We ran transition-state theory on RPBE//r2SCAN+rVV10 on the etch step *AlCl2 + HCl(g) → *AlCl2-Cl + H (on 1 O) (HCl splitting its H-Cl bond; once the site has reacted with 2 HCl) on bare amorphous Al2O3 (at a site with one Al that starts bonded to O at 1.84, O at 1.87, O at 1.90, Cl at 2.12 and Cl at 2.39 Å, 1.11 nm² cell) (remark: not checked against measurements; a barrierless path may exist; a higher saddle may lie on the way; a lower path may exist; one patch of a glass that a learned potential made) and found that its log₁₀[r(1 Torr, 250 °C)/s⁻¹] for reaction from the gas phase (r per free site) is -0.1, its log₁₀[r(1 Torr, 600 °C)/s⁻¹] for reaction from the gas phase (r per free site) is 0.8, its log10 of the elementary-step rate constant in s⁻¹ from the adsorbed state at T = 25 °C is 2.1, its log10 of the elementary-step rate constant in s⁻¹ from the adsorbed state at T = 250 °C is 6.5 and its log10 of the elementary-step rate constant in s⁻¹ from the adsorbed state at T = 600 °C is 8.8.
When N2 on Rh(111) with 3.0 preadsorbed CH2CHCH2 per nm² (1.01 nm² cell) is calculated with RPBE//rev-vdW-DF2 (remark: the same calculation in rev-vdW-DF2 missed its lab check on clean surfaces), the chemisorption or physisorption energy (negative if bound) is 0.06 eV and the adsorption energy penalty vs. the clean surface (positive = weaker binding) is 0.27 eV.
When the aqueous cleavage of the B-O bond of B(OH)2-OSi(OH)3 (a cluster model of borosilicate glass) by OH⁻ (6 further explicit waters, etchant at 1 mol/L, associative path) is calculated with LC-ωPBE-D3(BJ)/SMD//B3LYP-D4 (remark: this method missed its lab check), the ΔG(separated reactants → product complex) at 25 °C is -16.2 kJ mol⁻¹.
We ran r2SCAN on an In atom (bonded to 6 O; 3.64 Å from the defect) at an O vacancy holding one H (charge -1; as H on metal; the missing O was bonded to 3 In and 1 Zn; nearest metals In at 1.9 Å, Zn at 2.2 Å, In at 2.3 Å, In at 2.5 Å and Ga at 3.2 Å) in a-InGaZnO (In:Ga:Zn = 4:1:1) (remark: such values missed their lab check, which had only other elements; a learned potential made the glass; it may ionize in a larger cell; metals trap two of the electrons, and in HSE06 such forms are almost never as stable as charge +1) and found that its C_Q(¹¹⁵In) is 293 MHz and its asymmetry parameter of the nuclear quadrupole interaction is 0.71.
We ran HSE06 on r2SCAN geometries on copper replacing silicon at the Shockley partial of 90° character in Si (Fd-3m, No. 227) (Burgers vector 1/6⟨112⟩, line along ⟨110⟩, glide plane (111), core structure: glide set, with the double-period reconstruction, one defect per 15.4 Å of line) (remark: the same calculation in r2SCAN missed its lab check) and found that its dislocation binding energy for a Fermi level 0.09 eV above the valence band maximum, positive if attractive is 1.36 eV and its dislocation binding energy for a Fermi level 0.97 eV above the valence band maximum, positive if attractive is 1.51 eV.
We ran optB86b-vdW on a bilayer of ZrSSe (Se-Zr-S from the bottom) on ZrS2 in AbC AbC stacking (sites lettered from the bottom, anions in capitals, strained to a common lattice) (remark: not checked against measurements; sensitive to the choice of valence shells) and found that its vdW gap d_vdW (atomic plane to atomic plane) is 2.953 Å.
When O atom adsorption on the (111) surface of Ir (Fm-3m, No. 225) (unreconstructed, with the B step (close-packed, with a triangular microfacet), on the vicinal (332) surface with terraces 12.5 Å wide, one O per 8.1 Å of step, with O at the step, in an fcc hollow, bonded to 2 Ir of the terrace and 1 Ir of the step's foot) is calculated with PBEsol, the vertical position with respect to the bulk-terminated step edge (positive upward) is -0.89 Å, the lateral offset from the unrelaxed step edge toward the lower terrace is 2.50 Å and the shortest O-Ir interatomic distance is 2.04 Å.
When the Mg(Zr)–V(O) center in monoclinic ZrO2 (charge -1, spin 1/2, on the O site with 3 Zr at a mean 2.09 Å, about C1 symmetry, nucleus: Zr with 7 O at 2.06 to 2.27 Å, 3.4 Å from the atom with the most spin) is calculated with HSE06 (remark: hardly checked against measurements for such a metal; much of the isotropic part may be the PAW potential's error; the isotropic part is numerically unsure by about 3 MHz; the orbital term is left out, and may be large; the isotropic part lacks core polarization), the zirconium-91 principal hyperfine coupling (smallest in magnitude) is -8.88 MHz, the intermediate-magnitude principal value of the ⁹¹Zr hyperfine tensor is -9.96 MHz and the largest-magnitude principal value of the ⁹¹Zr hyperfine tensor is -10.8 MHz.
When gaseous FeCpMe(CO)2⁻ (anion of: dicarbonyl(cyclopentadienyl)(methyl)iron) is calculated with ωB97M-V//ωB97X-D3(BJ), the multiplicity of the electronic ground state is 2.
When the O(i)–V(Zr) center in AlZr3 (Pm-3m, No. 221) is calculated with r2SCAN + defect scattering theory (remark: not checked against measurements), the specific residual resistivity (dilute limit) is 45.8 μΩ cm per at.%.
When As(O) in wurtzite BeO (P63mc, No. 186) (neutral, 1 unpaired electron, 1e20 defects/cm³, averaged over directions) is calculated with HSE06 (partly with r2SCAN force constants) + T-matrix and Boltzmann transport (remark: the same calculation in r2SCAN missed its lab check; leaves out scattering by the defect's spin or reorientation; from a small supercell, whose images affect the defect strongly), the κL (300 K, defect mass perturbation only) is 193 W/mK and the LTC at 300 K with the defect modelled solely by changes in interatomic force constants is 157 W/mK.
We ran PBEsol on a 4-atom Pd cluster on θ-TaN(0001) with a full layer of NH in the sites of the next N (lowest form found, unreacted with the surface) (remark: the same calculation in r2SCAN+rVV10 missed its lab check; an idealized termination) and found that its energy gain per atom on clustering of isolated adatoms (positive if clustering is favorable) is 1.06 eV, its energy required to detach a single atom from the cluster onto the bare surface as an isolated adatom is 1.93 eV, its per-atom energy with the bulk metal as zero is 2.08 eV and its cluster binding energy per atom with respect to atoms in vacuum (> 0 if bound) is 2.37 eV.
When an In DB (neighbors: 2 As, 1 O) near the Al2O3/InAs(001) interface (In-terminated InAs) (0.5 Å into the InAs from interface 2, the lower cation-terminated (001) face of InAs against Al2O3) is calculated with HSE06 (remark: one site in one model; one charge is only metastable; this method failed its lab check on Si and SiC), the trap energy ET − EV for the 0/-1 transition, with respect to the InAs valence band is 1.31 eV.
We ran r2SCAN molecular dynamics on the Ga knock-on in GaP (F-43m, No. 216) (bonded to 4 P, 144-atom cell at 0 K, kicked along [1 1 0.17], 28° from pointing at a bonded neighbour, on a line that passes 0.5 Å from the Ga atom 3.8 Å ahead, one trajectory after a recoil of 35.7 eV) (remark: the atoms were still rearranging at a trajectory's end) and found that its final number of gallium vacancies (V_Ga) is 0.00, its final number of phosphorus vacancies (V_P) is 1, its final count of defect atoms (interstitials + shifted atoms + antisites) is 2, its number of atoms that replaced another atom of the same element is 1 and its final distance of the primary recoil atom from its original lattice site is 0.4 Å.
When a Zn atom (bonded to 4 O at 1.93 to 2.00 Å) in amorphous In-Ga-Zn oxide (In:Ga:Zn = 1:3:6) (defect-free, quenched sample 7) is calculated with LAK on r2SCAN geometries (remark: such values missed their lab check; a learned potential made the glass), the ⁶⁷Zn NMR quadrupolar coupling parameter C_Q is -14.6 MHz.
We ran r2SCAN on an O atom (bonded to 1 In and 3 Zn; 3.22 Å from the defect) at an O vacancy holding one H (charge -1; as H on metal; the missing O was bonded to 1 In and 3 Zn; nearest metals In at 1.7 Å, Zn at 1.9 Å, Zn at 2.0 Å, Zn at 2.2 Å and Zn at 3.1 Å) in amorphous InZnO_x (In/Zn = 1/3) (remark: such values missed their lab check; a learned potential made the glass; it may ionize in a larger cell; metals trap two of the electrons, and in HSE06 such forms are almost never as stable as charge +1) and found that its NQCC C_Q for ¹⁷O is 3.04 MHz and its asymmetry parameter of the nuclear quadrupole interaction is 0.83.
We ran r2SCAN+rVV10 on Ho-doped tetragonal (P42/nmc) Hf0.5Zr0.5O2 with Ho on 18.8% of cation sites and compensating vacancies on 4.69% of O sites (stress-free, one quasi-random Hf13Zr13Ho6O61 cell) (remark: the tetragonal cell is distorted, and is tetragonal only on average; nearer to cubic than to tetragonal) and found that its volumetric mass density is 8.403 g/cm3 and its effective polar optical phonon frequency is 255 1/cm.
When a free-standing (001) film of 3 cation layers cut from α-PbO2-type (Pbcn) SnO2 (indexed on a 4.7 × 5.7 × 5.2 Å cell, bare) is calculated with HSE06 on r2SCAN+rVV10 geometries (remark: not checked against measurements), the surface energy (mean of both faces) is 1.60 J/m², the energy above the bulk P42/mnm rutile phase is 959.0 meV per cation, the energy of the parent bulk crystal relative to bulk rutile (P42/mnm) is 59.1 meV per cation and the unsigned vacuum potential jump ΔV_vac between opposite faces is 0.00 eV.
When the gas-phase dissociation LaPhCl2⁺ (rearranged) → LaPhCl + Cl⁺ is calculated with ωB97M-V//ωB97X-D3(BJ) (remark: not checked against measurements), the E_diss at 0 K is 10.92 eV.
When Ta(i) in beta-Si3N4 (net spin 1 μB at charge 0 and 0 μB at charge -1, in a metastable form at charge -1) is calculated with HSE06 + one-dimensional multiphonon theory (remark: one charge is never the lowest (negative U); other routes probably dominate; such values missed their lab check badly, and real capture can be far faster), the direct multiphonon electron capture cross-section at 300 K, charge state 0 is 4e-19 cm², the direct multiphonon electron capture cross-section at 150 K, charge state 0 is 5.7e-19 cm², the direct multiphonon electron capture cross-section at 450 K, charge state 0 is 3.3e-19 cm², the electron capture coefficient Cn at 300 K by direct multiphonon capture, initial charge state 0 is 5.6e-12 cm³/s and the activation energy of the electron capture cross-section near 300 K, charge state 0 is -0.01 eV.
We ran HSE06 on r2SCAN geometries on an O atom (bonded to 2 In, 1 Ga and 1 Zn; 3.13 Å from the defect) at an O vacancy (charge +2; the missing O was bonded to 1 In and 2 Ga; nearest metals Ga at 1.9 Å, In at 2.0 Å, Ga at 2.2 Å, In at 2.9 Å and Ga at 3.6 Å) in a-InGaZnO (In:Ga:Zn = 2:3:1) (remark: such values missed their lab check; a learned potential made the glass; includes a lasting rearrangement of the glass) and found that its NQCC C_Q for ¹⁷O is 3.19 MHz.
When C(O) in ordered Hf0.5Zr0.5O2 (Pc, No. 7) (on the O site with 2 Hf + 2 Zr neighbours at a mean 2.19 Å, net spin 0 μB at charge +2 and 1 μB at charge +1, in a metastable form at charge +2) is calculated with DD-r2SCAN (remark: one charge is never the lowest (negative U); such values missed their lab check), the emission FWHM at 0 K for electron capture in charge state +2 is 0.56 eV.
We ran r2SCAN on P substituting for Mo at the coincidence interface of tetragonal MoSi2(110) with β-Si3N4(0001) (one solute atom per 0.53 nm², matched at 3:1 surface cells, rotated by 29.9°, Si3N4 strained by 3.1% and 2.8%) (remark: not checked against measurements; an idealized interface, with no sites tried inside the Si3N4; the fracture surfaces are metastable; holds only for this coverage, as the guest rebuilds the face; includes a transfer of charge that parted faces wouldn't have) and found that its energy change on moving a substitutional solute atom from bulk MoSi2 to the Si3N4 fracture surface is -4.51 eV.
When a vacancy of oxygen at the 180-degree domain wall on (010) in polar orthorhombic (Pca21) HfO2 (with the tetragonal pattern kept and the polar layers in register, at +1% biaxial strain across the polar axis, charge 0, defect at (0.25, 0.75, 0.25) of the non-polar parent's cell, 3-fold O site, one defect per 53 Å² of wall, wall moving with oxygen staying in its cation tetrahedron) is calculated with r2SCAN on r2SCAN+rVV10 geometries (remark: not checked against measurements), the domain-wall step barrier through the defect, easier direction is 0.157 eV, the barrier to the wall stepping through the defect in the less favorable direction is 0.159 eV, the Ea for domain-wall motion past the defect (overall, easy direction) is 0.402 eV, the overall barrier to wall passage through the defect, higher-barrier direction is 0.402 eV and the barrier to domain-wall motion in the defect-free reference, same wall area is 0.330 eV.